DFT results

A Ga atom (bonded to 4 O; 3.64 Å from the defect) at an O vacancy (charge +2; the missing O was bonded to 3 In; nearest metals In at 2.2 Å, In at 2.4 Å, In at 2.7 Å, Ga at 2.8 Å and Zn at 3.3 Å) in amorphous In-Ga-Zn oxide (In:Ga:Zn = 2:3:1) was studied in r2SCAN (remark: not checked against measurements; a learned potential made the glass; without the cell's charged background, about 0.2 eV higher per unit of positive charge; with the core hole its sign may differ), where its Ga 1s binding energy shift in the initial-state approximation, relative to the Ga mean in the pristine film equals -0.25 eV and its initial-state Ga 1s core-level shift (CLS) from the same atom's binding energy in the pristine structure equals -0.20 eV.

A Ga atom (bonded to 4 O; 2.64 Å from the defect) at interstitial H (charge -1; as a hydroxyl; nearest metals Ga at 2.4 Å, Ga at 2.6 Å, Zn at 2.7 Å, Ga at 3.0 Å and Ga at 3.2 Å) in amorphous oxide of Ga and Zn in the atomic ratio 5:1 was studied in r2SCAN (remark: not checked against measurements; a learned potential made the glass; metals trap two of the electrons; includes a lasting rearrangement of the glass; without the cell's charged background, about 0.2 eV higher per unit of positive charge; with the core hole its sign may differ), where its Ga 1s binding energy shift in the initial-state approximation, relative to the Ga mean in the pristine film equals 0.17 eV and its initial-state Ga 1s core-level shift (CLS) from the same atom's binding energy in the pristine structure equals 0.10 eV.

Within r2SCAN, a Ga atom (bonded to 4 O; 3.90 Å from the defect) at interstitial H (charge -1; as a hydroxyl; nearest metals Zn at 2.2 Å, Zn at 2.3 Å, Ga at 2.4 Å, Ga at 2.5 Å and Zn at 2.6 Å) in amorphous oxide of Ga and Zn in the atomic ratio 1:1 (remark: not checked against measurements; a learned potential made the glass; metals trap two of the electrons; includes a lasting rearrangement of the glass; without the cell's charged background, about 0.2 eV higher per unit of positive charge; with the core hole its sign may differ) is found to have a Ga 1s binding energy shift in the initial-state approximation, relative to the Ga mean in the pristine film of 0.28 eV and an initial-state Ga 1s core-level shift (CLS) from the same atom's binding energy in the pristine structure of -0.01 eV.

A Ga atom (bonded to 4 O; 2.67 Å from the defect) at interstitial H (charge -1; as H on metal; nearest metals Ga at 1.5 Å, Ga at 2.6 Å, Ga at 2.7 Å, In at 2.8 Å and Ga at 3.1 Å) in amorphous In-Ga oxide (In:Ga = 1:5) was studied in r2SCAN (remark: not checked against measurements; a learned potential made the glass; usually not the lowest form at this charge; includes a lasting rearrangement of the glass; without the cell's charged background, about 0.2 eV higher per unit of positive charge; with the core hole its sign may differ), where its Ga 1s binding energy shift in the initial-state approximation, relative to the Ga mean in the pristine film equals -0.19 eV and its initial-state Ga 1s core-level shift (CLS) from the same atom's binding energy in the pristine structure equals 0.03 eV.

A Ga atom (bonded to 5 O; 3.04 Å from the defect) at interstitial H (charge -1; as a hydroxyl; nearest metals Ga at 2.4 Å, Zn at 2.7 Å, Ga at 2.8 Å, Ga at 3.0 Å and Ga at 3.0 Å) in amorphous oxide of Ga and Zn in the atomic ratio 2:1 was studied in r2SCAN (remark: not checked against measurements; a learned potential made the glass; metals trap two of the electrons; without the cell's charged background, about 0.2 eV higher per unit of positive charge; with the core hole its sign may differ), where its Ga 1s binding energy shift in the initial-state approximation, relative to the Ga mean in the pristine film equals -0.03 eV and its initial-state Ga 1s core-level shift (CLS) from the same atom's binding energy in the pristine structure equals -0.01 eV.

A Ga atom (neighbours O at 1.87, 1.89, 1.95 and 1.98 Å; H at 1.93 Å; nearest metal In at 3.03 Å; 1.93 Å from the defect) at an O vacancy with one H 2.6 Å away (charge -1; as H on metal; the missing O was bonded to 3 In and 1 Ga; the metals nearest to the vacant site are In at 1.7 Å, Ga at 2.2 Å, In at 2.2 Å, Ga at 2.5 Å and Ga at 3.5 Å) in amorphous oxide of In and Ga in the atomic ratio 2:1 was studied in r2SCAN (remark: not checked against measurements; a learned potential made the glass; metals trap two of the electrons, and in HSE06 such forms are almost never as stable as charge +1; without the cell's charged background, about 0.2 eV higher per unit of positive charge; with the core hole its sign may differ), where its Ga 1s binding energy shift in the initial-state approximation, relative to the Ga mean in the pristine film equals 0.49 eV and its initial-state Ga 1s core-level shift (CLS) from the same atom's binding energy in the pristine structure equals 0.56 eV.

Within r2SCAN, a Ga atom (neighbours O at 1.87, 1.88, 1.90, 1.91 and 2.15 Å; nearest metal Zn at 3.02 Å) in amorphous In-Ga-Zn oxide (In:Ga:Zn = 3:2:1) (defect-free, quenched sample 6) (remark: not checked against measurements; a learned potential made the glass) is found to have a Ga 1s binding energy shift in the initial-state approximation, relative to the Ga mean in the pristine film of -0.10 eV.

Within r2SCAN, a Ga atom (bonded to 4 O; 3.84 Å from the defect) at interstitial H (charge -1; as H on metal; nearest metals Zn at 1.8 Å, In at 1.8 Å, Zn at 3.2 Å, Ga at 3.4 Å and Ga at 3.7 Å) in a-In–Ga–Zn–O with cation ratio In:Ga:Zn = 4:1:1 (remark: not checked against measurements; a learned potential made the glass; usually not the lowest form at this charge; includes a lasting rearrangement of the glass; without the cell's charged background, about 0.2 eV higher per unit of positive charge; with the core hole its sign may differ) is found to have a Ga 1s binding energy shift in the initial-state approximation, relative to the Ga mean in the pristine film of -0.05 eV and an initial-state Ga 1s core-level shift (CLS) from the same atom's binding energy in the pristine structure of 0.01 eV.

A Ga atom (neighbours O at 1.82, 1.83 and 1.94 Å; H at 1.55 Å; nearest metal Ga at 2.84 Å; 1.55 Å from the defect) at an O vacancy holding two H (charge 0; as two H on metals; the missing O was bonded to 3 Ga; nearest metals Ga at 1.7 Å, Ga at 2.1 Å, Ga at 2.9 Å, Ga at 3.2 Å and Ga at 3.5 Å) in a-Ga2O3 was studied in r2SCAN (remark: not checked against measurements; a learned potential made the glass; with the core hole its sign may differ), where its Ga 1s binding energy shift in the initial-state approximation, relative to the Ga mean in the pristine film equals -0.70 eV and its initial-state Ga 1s core-level shift (CLS) from the same atom's binding energy in the pristine structure equals -0.73 eV.

A Ga atom (bonded to 4 O; 3.45 Å from the defect) at interstitial H (charge +1; as a hydroxyl; nearest metals In at 2.7 Å, In at 2.7 Å, In at 2.8 Å, Ga at 3.0 Å and Ga at 3.4 Å) in amorphous oxide of In and Ga in the atomic ratio 1:1 was studied in r2SCAN (remark: not checked against measurements; a learned potential made the glass; without the cell's charged background, about 0.2 eV higher per unit of positive charge; with the core hole its sign may differ), where its Ga 1s binding energy shift in the initial-state approximation, relative to the Ga mean in the pristine film equals 0.01 eV and its initial-state Ga 1s core-level shift (CLS) from the same atom's binding energy in the pristine structure equals 0.01 eV.

Within r2SCAN, a Ga atom (bonded to 4 O; 3.09 Å from the defect) at an O vacancy (charge +2; the missing O was bonded to 1 Ga and 3 Zn; nearest metals Zn at 2.0 Å, Zn at 2.4 Å, Zn at 2.6 Å, Ga at 2.6 Å and Zn at 3.0 Å) in amorphous oxide of Ga and Zn in the atomic ratio 1:5 (remark: not checked against measurements; a learned potential made the glass; without the cell's charged background, about 0.2 eV higher per unit of positive charge; with the core hole its sign may differ) is found to have a Ga 1s binding energy shift in the initial-state approximation, relative to the Ga mean in the pristine film of 0.03 eV and an initial-state Ga 1s core-level shift (CLS) from the same atom's binding energy in the pristine structure of 0.25 eV.

A Ga atom (bonded to 4 O; 3.83 Å from the defect) at interstitial H (charge -1; as H on metal; nearest metals In at 1.8 Å, In at 2.7 Å, Zn at 2.8 Å, Zn at 2.9 Å and Zn at 3.5 Å) in a-In–Ga–Zn–O with cation ratio In:Ga:Zn = 2:1:1 was studied in r2SCAN (remark: not checked against measurements; a learned potential made the glass; usually not the lowest form at this charge; without the cell's charged background, about 0.2 eV higher per unit of positive charge; with the core hole its sign may differ), where its Ga 1s binding energy shift in the initial-state approximation, relative to the Ga mean in the pristine film equals -0.03 eV and its initial-state Ga 1s core-level shift (CLS) from the same atom's binding energy in the pristine structure equals 0.09 eV.

A Ga atom (bonded to 5 O; 3.69 Å from the defect) at an O vacancy (charge 0; the missing O was bonded to 2 In and 1 Ga; nearest metals In at 1.6 Å, Ga at 1.6 Å, In at 2.3 Å, In at 3.2 Å and Ga at 3.5 Å) in amorphous oxide of In and Ga in the atomic ratio 3:1 was studied in r2SCAN (remark: not checked against measurements; a learned potential made the glass; with the core hole its sign may differ), where its Ga 1s binding energy shift in the initial-state approximation, relative to the Ga mean in the pristine film equals 0.15 eV and its initial-state Ga 1s core-level shift (CLS) from the same atom's binding energy in the pristine structure equals -0.02 eV.

A Ga atom (bonded to 5 O; 2.99 Å from the defect) at an O vacancy (charge +2; the missing O was bonded to 2 In and 1 Zn; nearest metals In at 2.3 Å, In at 2.5 Å, Zn at 2.8 Å, Ga at 2.9 Å and Ga at 3.0 Å) in a-In–Ga–Zn–O with cation ratio In:Ga:Zn = 2:1:3 was studied in r2SCAN (remark: not checked against measurements; a learned potential made the glass; without the cell's charged background, about 0.2 eV higher per unit of positive charge; with the core hole its sign may differ), where its Ga 1s binding energy shift in the initial-state approximation, relative to the Ga mean in the pristine film equals 0.09 eV and its initial-state Ga 1s core-level shift (CLS) from the same atom's binding energy in the pristine structure equals -0.27 eV.

Within r2SCAN, a Ga atom (bonded to 4 O; 2.36 Å from the defect) at an O vacancy holding one H (charge +1; as H on metal; the missing O was bonded to 2 Ga and 1 Zn; nearest metals Zn at 1.9 Å, Ga at 2.0 Å, Ga at 2.4 Å, Zn at 3.2 Å and Ga at 3.3 Å) in amorphous Ga-Zn oxide (Ga:Zn = 1:2) (remark: not checked against measurements; a learned potential made the glass; without the cell's charged background, about 0.2 eV higher per unit of positive charge; with the core hole its sign may differ) is found to have a Ga 1s binding energy shift in the initial-state approximation, relative to the Ga mean in the pristine film of 0.55 eV and an initial-state Ga 1s core-level shift (CLS) from the same atom's binding energy in the pristine structure of 0.06 eV.

A Ga atom (bonded to 4 O; 3.17 Å from the defect) at an O vacancy holding one H (charge -1; as H on metal; the missing O was bonded to 2 Ga and 1 Zn; nearest metals Ga at 1.5 Å, Ga at 1.7 Å, Zn at 2.3 Å, Ga at 3.2 Å and Ga at 3.3 Å) in a-In–Ga–Zn–O with cation ratio In:Ga:Zn = 1:3:2 was studied in r2SCAN (remark: not checked against measurements; a learned potential made the glass; metals trap two of the electrons, and in HSE06 such forms are almost never as stable as charge +1; without the cell's charged background, about 0.2 eV higher per unit of positive charge; with the core hole its sign may differ), where its Ga 1s binding energy shift in the initial-state approximation, relative to the Ga mean in the pristine film equals -0.22 eV and its initial-state Ga 1s core-level shift (CLS) from the same atom's binding energy in the pristine structure equals -0.16 eV.